Simulation summary

DFT-r2SCAN gives Ca2AlGe2 (space group No. 12) an electrons per atom (filled shells, Al 3p) of 2.2, a band centre from the Fermi level (filled shells, Al 3p) of -4.32 eV, an electrons per atom (filled shells, Ge 4s) of 1.5, a band centre from the Fermi level (filled shells, Ge 4s) of -8.50 eV, an electrons per atom (filled shells, Ge 4p) of 3.6 and a band centre from the Fermi level (filled shells, Ge 4p) of -2.57 eV.